{"formula": "GaAl2N3", "sg": "I-4m2", "xc": "AM05", "remark": "doubtful: it includes the strain energy of another functional's geometry", "ΔH_f [eV/atom]": -1.21}
{"formula": "Sr4HgPb2", "sg": "R-3m", "case": "In substituting for Pb, 1 in 8", "xc": "r2SCAN", "theoretical HOMO-LUMO energy gap ΔE_HL [eV]": 0.000}
{"formula": "Ti10AlGa", "sg": "C2/m", "xc": "OFR2", "remark": "doubtful: it includes the strain energy of another functional's geometry", "mixing enthalpy with respect to Cmmm Ti5Al and Cmmm Ti5Ga [meV per atom]": 0.885}
{"formula": "Nb8 Pd1", "sg": "Fmmm, no. 69", "xc": "PBEsol", "min. optical phonon freq. at Γ (imag. as negative) [1/cm]": 116.5}
{"formula": "Cs1 Cu3 S2", "sg": "P-3m1, no. 164", "case": "Cl(S) defect, 1 of 12 replaced", "xc": "r2SCAN", "total spin magnetic moment of the cell [Bohr magnetons]": 1, "largest local magnetic moment (spin contribution) [Bohr magnetons]": 0.130}
{"formula": "ordered Mg0.5Zn0.5Se", "sg": "Pna21, no. 33", "xc": "r2SCAN+rVV10", "cell volume per atom [A^3/atom]": 24.2}
{"formula": "Cd1 Li1 Rb1 Te2", "sg": "I-4m2, no. 119", "xc": "LDA", "theoretical band gap [eV]": 1.38}
{"formula": "ordered Hf0.75Ti0.25O2", "sg": "Immm, no. 71", "xc": "HSE06", "Debye characteristic temperature from elastic data [K]": 533.5}
{"formula": "Ag1 Ni1 Pt2", "sg": "R-3m, no. 166", "xc": "BEEF-vdW", "net spin moment [Bohr magnetons per atom]": 0.28}
{"formula": "Rb2In2As2O", "sg": "C2/m", "xc": "optB88-vdW", "remark": "doubtful", "directionally averaged hole effective mass (harmonic mean) [m_0]": 0.370}
{"formula": "Sc6PtCu5", "sg": "Cmmm", "case": "(010) surface, 13.6 Å film", "xc": "HSE06", "theoretical band gap [eV]": 0.00}
{"formula": "Au1 Ca1 Sn1 Y1(1 1 0) surface", "sg": "F-43m, no. 216", "case": "slab thickness = 5.2 Å", "xc": "r2SCAN+SOC", "ionization potential [eV]": 3.45}
{"formula": "Mg3Cd2HgTe6", "sg": "Cm", "case": "neutral Te vacancy (site 3 of 6), 36-atom cell", "xc": "PBEsol", "theoretical width of the largest electronic gap close to E_F [eV]": 1.099, "theoretical HOMO-LUMO energy gap ΔE_HL [eV]": 1.099}
{"formula": "zircon LuVO4", "case": "Pd(V) defect, 1 of 6 replaced", "xc": "PBEsol+DMFT", "largest lasting magnetic moment of any d shell in the paramagnetic regime [Bohr magnetons]": 0.461, "maximum short-time (τ = 0) d-shell moment [Bohr magnetons]": 1.273}
{"formula": "C3 Ti2 W2", "sg": "R3m, no. 160", "case": "neutral W(Ti) defect (6-fold site), supercell of 28 atoms", "xc": "r2SCAN+D3(BJ)-ATM+SOC", "electronic DOS in a window of about ±0.4 eV centered on the Fermi energy [states/eV per atom]": 0.373}
{"formula": "Cu2 Si1", "sg": "P-62m, no. 189", "case": "neutral Va(Si) defect (site 1 of 2), supercell of 27 atoms, under silicon-rich conditions", "xc": "PBEsol", "formation enthalpy [eV]": 0.43}